Simulation summary

[hybrid DFT (HSE06)] In3Al2N2P3 (010) (Imm2, no. 44), 7.7 Å film: avg. NN distance rNN = 2.215 angstrom, height difference between the highest and lowest nuclei in the film = 7.068 angstrom, min. internuclear distance = 1.943 angstrom
[DFT (LDA)] NaSe2 (I-42d, no. 122), Te substituting for Se (4-fold site), 1 in 32 (remark: doubtful: it includes the strain energy of another functional's geometry): substitution energy E_sub = 0.26 eV
[vdW-DF2] Ni2Cu13 (001) (P-1, no. 2), 13.9 Å film: calculated energy gap = 0.00 eV
[r²SCAN+SOC] HfZr4TiN6 (Pm, no. 6), neutral Zr vacancy (site 4 of 4), 24-atom cell: N(E) within ~0.4 eV of EF = 0.297 states/eV per atom
[DFT-PBEsol] TaPt2Si3, (010) film, about 9 Å thick (on the ordered crystal's own axes), with Hf for the outermost Ta: N(E) within ~0.2 eV of EF = 0.568 states/eV per atom
[HSE12s] SrAgAl2Si (010) (Imm2, no. 44), 6.6 Å film (remark: doubtful): work function = 3.68 eV
[v2-sregTM] Fe10SnSi (C2/m): total magnetic moment per atom = 1.82 μB per atom
[hybrid DFT (HSE06)] Hf4BN3 (Pm-3m, no. 221), neutral Hf vacancy (next to 6 N), 32-atom cell, from the pure elements (remark: doubtful: it includes the strain energy of another functional's geometry): defect formation enthalpy ΔHf = 2.47 eV
[hybrid DFT (HSE06)] Ti8Al2CN5 (P-3m1, no. 164), Ga substituting for Al, 25% Ga: N(E) within ~0.4 eV of EF = 0.229 states/eV per atom
[MACE-MPA-0 (machine-learned potential)] PtZn3 (Pm-3m, no. 221), neutral Zn-on-Pt antisite, 32-atom cell, Pt-rich: defect formation enthalpy ΔHf = 1.77 eV
[DFT-PBEsol] CsNaHgTe2 (I-4m2, no. 119): Debye temperature derived from elastic moduli = 134.7 K
[DFT (r2SCAN)] ZrTi3Fe4 (P4/mmm, no. 123), neutral Ti vacancy (site 3 of 3), 32-atom cell: mean radial displacement of the defect's first coordination shell (positive outward) = 0.053 angstrom, max. displacement of host atoms = 0.124 angstrom
[DFT (r2SCAN)] Na2NiPbO4 (P2/m): largest local magnetic moment (spin contribution) = 1.674 μ_B
[r²SCAN+D3(BJ)] TiMo3S6Se2 (Pm, no. 6), neutral Ti-on-Mo antisite (site 3 of 3), 24-atom cell: N(E) within ~0.4 eV of EF = 0.518 states/eV per atom
[hybrid DFT (HSE06)] CaBi2S4, neutral S vacancy (6-fold site) in a sheet, 28-atom cell: thickness between the outermost atoms = 9.830 angstrom, mean radial displacement of the defect's first coordination shell (positive outward) = -0.041 angstrom, max. displacement of host atoms = 0.231 angstrom
[WC] thortveitite-type In2Ge2O7 (C2/m), Ta substituting for In, 16.7% Ta: calculated width of the largest electronic gap close to EF = 1.802 eV, calculated energy separation between the highest filled and lowest empty states = 0.000 eV [measured: undoped In2Ge2O7 (C2/m): band gap = 4.43 eV]
[HISS] Sr4Ca3Au2 (C2/m, no. 12), neutral N interstitial defect, 27-atom cell: N(E) within ~0.4 eV of EF = 0.648 states/eV per atom
[hybrid DFT (HSE06)] BaSrO2 (11-20) (P-6m2, no. 187), 3.6 Å film: electron affinity = 1.03 eV
[DFT (r2SCAN)] NbRuCoAg (Pmmm), Fe substituting for Co, 1 in 8: N(E) within ~0.4 eV of EF = 0.568 states/eV per atom, spin polarisation near the Fermi level = -18.40 %, total spin moment per cell = 9.426 μ_B, largest local magnetic moment (spin contribution) = 2.672 μ_B
[DFT (LDA)] Y2C3N6 (P-1, no. 2), Rh substituting for Y, 1 in 6 (remark: doubtful: it includes the strain energy of another functional's geometry): substitution energy E_sub = 8.10 eV
[DFT-PBEsol] AgF3 (100) (Pnma, no. 62), 8.6 Å film: N(E) within ~0.2 eV of EF = 0.347 states/eV per atom
[r²SCAN-L] Sc4CdAg (Cmmm, no. 65): calculated energy gap = 0.00 eV
[DFT (LDA)] Sr4Sn2Bi5 (100) (P2/m, no. 10), 16.0 Å film (remark: doubtful: it includes the strain energy of another functional's geometry): γ_surf = 0.66 J m⁻²
[DFT-PBEsol] Ta3Pt4, slab model of the (110) surface, about 7 Å thick, with Mo for the outermost Ta: total magnetic moment per atom = 0.06 μB per atom